unsupported (101) nanosheet comprising 6 cationic layers of t-HfO$_2$ (P42/nmc), indexed on a 3.6 × 3.6 × 5.2 Å cell, bare, doped with 1 Y for Hf and 1 interstitial H per 45 Å² cell, dopants in the second cation layer / r2SCAN on r2SCAN+rVV10 geometries (remark: the same calculation in r2SCAN+rVV10 missed its lab check; the doped film is only metastable; the doped film is only metastable with the dopants in the middle) / E$_{seg}$ (vs. film center, negative = favorable) -0.662 eV per Y
free-standing (001) slab of polar orthorhombic (Pca21) Hf$_{0.5}$Zr$_{0.5}$O$_2$ with 6 cation layers, polar axis c, Hf and Zr in alternate planes, 1×2 cell, with 2 × (OH⁻ added on the positive face and H⁺ added on the negative face), doped with 2 Y for Hf and 1 O vacancy per 53 Å² cell, dopants in the outermost cation layer at the polarization's negative face / one-shot HSE06 on r2SCAN+rVV10 orbitals and geometries (remark: the same calculation in r2SCAN+rVV10 missed its lab check; the doped film is only metastable with the dopants in the middle; includes a lasting rearrangement of the host with the dopants in the middle) / E$_{seg}$ (vs. film center, negative = favorable) -0.338 eV per Y
unsupported 8-cation-layer slab model of the (01$\bar{1}$2) surface of α-Al$_2$O$_3$ (corundum, R$\bar{3}$c), indexed on a 4.8 × 4.8 × 13.0 Å cell, 2×2 cell, bare, doped with 1 Y for Al per 97 Å² cell, dopants in the outermost cation layer / r2SCAN on r2SCAN+rVV10 geometries (remark: the same calculation in r2SCAN+rVV10 missed its lab check) / E$_{seg}$ (vs. film center, negative = favorable) -2.533 eV per Y